CaIrNiSi₂ (calcium iridium nickel silicide) (space group I4̄m2) / vdW-DF2 / formation enthalpy -0.7 eV/atom
GaCuC₄N₄ (space group P4̄3m) / BLYP+U / mean electronic dielectric constant ε_∞ 2.551 / zero-frequency electronic refractive index (directional average) 1.597 / optical anisotropy Δn (n_e − n_o) 0.000
AlB₃As₄ (space group R3m), at 10 GPa / r²SCAN / near-Fermi-level density of states (DOS, window half-width ≈ 0.2 eV) 0.050 states/eV per atom
ordered In₀.₇₅Ga₀.₂₅As (space group P4̄m2), +1.5% biaxial strain in the (110) plane / LDA / mean atomic volume 27 Å³/atom
NaLi₂AcP₂ (sodium lithium actinium phosphide) (space group P3̄m1), -4.5% biaxial strain in the (0001) plane / HISS+SOC / calculated bandgap energy 1.4 eV
wurtzite SiC, +1% uniaxial strain along [11-20] / r²SCAN / strain energy 1.592 meV/atom / stress along the uniaxial loading direction (positive for tension) 4.994 GPa
Bi₂Sn₃P₆ (bismuth tin phosphide) (space group R3m), on the lattice of Bi2Sn3As6 / r²SCAN / average nearest-neighbor distance ⟨d_NN⟩ 2.728 Å / d_avg (P site to first-shell neighbours) 2.832 Å
ScCoFeGe₂ (scandium cobalt iron germanide) (space group F222) / HSE06 (remark: doubtful: a missing or small moment may come from starting with too little spin, or none) / near-Fermi-level density of states (DOS, window half-width ≈ 0.4 eV) 0.327 states/eV per atom